Zinc-site barium in ordered inverse spinel Zn2SnO4 (P4_122) (4c site, 4-fold coordinated by oxygen, average site–O distance 1.99 Å) was studied in HSE06, where its nearest-neighbour Ba–O distance, charge state +2 equals 2.36 Å, its Δr(Ba) from the lattice site, q = +2 equals 0.15 Å, its nearest-neighbour Ba–O distance, charge state +1 equals 2.32 Å, its Δr(Ba) from the lattice site, q = +1 equals 0.12 Å, its nearest-neighbour Ba–O distance, charge state 0 equals 2.33 Å and its Δr(Ba) from the lattice site, q = 0 equals 0.07 Å. Tantalum-site barium in ferroelectric LiTaO3 was studied in HSE06, where its nearest-neighbour Ba–O distance, charge state +3 equals 2.52 Å, its Δr(Ba) from the lattice site, q = +3 equals 0.43 Å, its nearest-neighbour Ba–O distance, charge state +1 equals 2.40 Å, its Δr(Ba) from the lattice site, q = +1 equals 0.49 Å, its nearest-neighbour Ba–O distance, charge state -1 equals 2.40 Å and its Δr(Ba) from the lattice site, q = -1 equals 0.63 Å.